DFT-HSE06 gives MnS₂ (Pnnm) (uniaxial [100] strain of +1.5%) a net magnetic moment μ of 0.00 μ_B/atom. DFT-PBE gives MnFe2CoNi8 (P4mm) a net magnetic moment μ of 1.27 μ_B/atom.